Simulation summary

Q: What does DFT-PBE give for CsCl-type TiFe?
A: The electronic density of states near the Fermi level (within about 0.2 eV) is 0.283 states/eV per atom and the average electron speed at the Fermi level is 4.508 10⁵ m/s.

Q: What does DFT-PBE give for the nickel gallium antimonide Ni₃Ga₂Sb₂ [C2/m, no. 12] (-1.5% uniaxial strain along [100])?
A: The lattice parameter along the a axis is 12.09 Å, the lattice parameter b is 3.846 Å, the unit-cell edge length c is 5.708 Å, the density is 7.733 g/cc, the average nearest-neighbor distance is 2.436 Å and the shortest bond length from Ga to its first coordination sphere is 2.406 Å.

Task: estimate the DFT (LDA) result for Al4 S1 Se2 Te1 [P3m1, no. 156].
Answer: CBM effective mass 0.45 m0

Task: estimate the DFT (r2SCAN) result for the aluminum bromide Al₄Br₇ [R3̄m, no. 166].
Answer: CBM effective mass 0.50 m0

Q: What does DFT (r2SCAN) give for SrCaZrTiO6 [P-421m]?
A: The formation energy per atom is -3.49 eV atom⁻¹.

Q: What does HSE06@PBE give for anhydrite II (calcium sulphate)?
A: The theoretical lowest direct bandgap is 8.610 eV.

Q: What does SevenNet-l3i5 (machine-learned potential) give for the lanthanum iron ruthenium silicide La₄FeRu₃Si₄ [I4̄2m, no. 121]?
A: The Voigt–Reuss–Hill shear modulus is 29.63 GPa, the Young's modulus (Voigt–Reuss–Hill average) is 77.28 GPa, the C11 is 169.7 GPa, the C12 is 49.44 GPa, the C13 is 41.07 GPa and the C33 is 62.67 GPa.

Q: What does vdW-DF give for the hafnium titanium nitride Hf₄TiN₅ [I4/mmm, no. 139]?
A: The volume is 11.7 A^3/atom.

Q: What does DFT-PBEsol give for the iron platinum tin antimonide Fe₂Pt₂SnSb [R3m, no. 160]?
A: The magnetization M is 1.12 μ_B/atom.

Q: What does DFT-PBEsol give for C1 Ge3 Si3 Zr1 [Pmm2, no. 25]?
A: The formation energy per atom is 0.08 eV atom⁻¹.

Q: What does PET-OMat-S (machine-learned potential) give for HfSnO4 [Cmmm] (+1% uniaxial strain along [001], other dimensions held)?
A: The lowest optical phonon frequency at Γ (imaginary shown as negative) is 86.51 cm^-1.

Task: estimate the DFT-PBE result for 6H-ZnS [P63mc] (-4.5% uniaxial strain along [0001]).
Answer: strain-induced change in total energy 14.86 meV atom⁻¹ and axial stress under uniaxial loading (tensile positive) -5.160 GPa